First-principles data

Within transition-state theory on rev-vdW-DF2//r2SCAN+rVV10, the etch step (*O)SiF3 + Cl(g) → *O• + SiClF3(g) (Cl• breaking the last Si-O back bond, from the Si side; once the site has reacted with 2 HF) on a-SiO2 with an areal fluorine density of 4.1×10¹⁴ cm⁻² (initial bond lengths at one Si site: Si–F 1.56, 1.57, 1.57 Å, Si–O 1.60 Å, cell area 1.45 nm²) (remark: r2SCAN+rVV10 missed its lab check on barriers; one patch of a glass that a learned potential made; one site of one small amorphous model; semilocal DFT tends to lower or remove radicals' barriers; the products lie above the transition state; the surface is metastable, as it has a lower form) is found to have a log10 of the rate constant of crossing the barrier in s⁻¹ (from the adsorbed state, 25 °C) of -9.5, a log10 of the rate constant of crossing the barrier in s⁻¹ (from the adsorbed state, 250 °C) of -0.2 and a log10 of the rate constant of crossing the barrier in s⁻¹ (from the adsorbed state, 600 °C) of 4.8. Within transition-state theory on r2SCAN+rVV10, the reaction N-Zr(NMe2)3* + N2H4 → N-Zr(NMe2)2(NHNH2)* + HNMe2 (co-reactant's ligand exchange; following N-H* + Zr(NMe2)4 → N-Zr(NMe2)3* + HNMe2; the grafted Zr is bonded to one NH and one NH2 of the surface) on β-Si3N4(0001) surface with 6.0 NH2/nm² and 6.0 NH/nm² (simulation cell of area 1.50 nm²) (remark: this method missed its lab check on barriers) is found to have a log10 of the rate constant of crossing the barrier in s⁻¹ (from the adsorbed state, 100 °C) of 0.9, a log10 of the rate constant of crossing the barrier in s⁻¹ (from the adsorbed state, 200 °C) of 3.5, a log10 of the rate constant of crossing the barrier in s⁻¹ (from the adsorbed state, 300 °C) of 5.1 and a log10 of the rate constant of crossing the barrier in s⁻¹ (from the adsorbed state, 400 °C) of 6.3. The reaction Ge-H* + InMe3 → Ge-InMe2* + CH4 (ligand exchange on a hydrogen-ended surface) on Ge(111), with one H on each top Ge atom (1.25 nm² cell) was studied in transition-state theory on rev-vdW-DF2//r2SCAN+rVV10 (remark: not checked against measurements), where its log10 of the rate constant of crossing the barrier in s⁻¹ (from the adsorbed state, 300 °C) equals 4.7 and its log10 of the rate constant of crossing the barrier in s⁻¹ (from the adsorbed state, 400 °C) equals 5.8. Within transition-state theory on HSE06-D3(BJ)//r2SCAN+rVV10 with a ωB97M-V cluster correction, the etch step (*Si)2(*SiI)SiI + H2O(g) + H2O(g) → (*Si)2(*SiI)Si(OH) + HI(g) + H2O(g) (H2O replacing I, with a second H2O as the proton's relay) on I-terminated Si(100)-(2×1) (one I per dimer atom) (in-plane cell area of 1.18 nm²) (remark: r2SCAN+rVV10 missed its lab check on barriers; a higher saddle may lie on the way; includes the strain of a crowded layer) is found to have a log10 of the rate constant of crossing the barrier in s⁻¹ (from the adsorbed state, 25 °C) of -10.5, a log10 of the rate constant of crossing the barrier in s⁻¹ (from the adsorbed state, 250 °C) of -2.7 and a log10 of the rate constant of crossing the barrier in s⁻¹ (from the adsorbed state, 600 °C) of 1.4. Within transition-state theory on RPBE//r2SCAN+rVV10, the reaction F* + H* → HF(g) (recombinative desorption) at neighbouring atoms of two dimers in one row (Si-F and Ge-H) on otherwise clean 2×1-reconstructed Si(001) surface (simulation cell of area 2.36 nm²) (remark: r2SCAN+rVV10 missed its lab check on barriers; the reference surface relaxed to a lower form) is found to have a log10 of the rate constant of crossing the barrier in s⁻¹ (400 °C) of -2.8, a log10 of the rate constant of crossing the barrier in s⁻¹ (600 °C) of 0.9, a log10 of the rate constant of crossing the barrier in s⁻¹ (800 °C) of 3.2 and a log10 of the rate constant of crossing the barrier in s⁻¹ (1000 °C) of 4.8.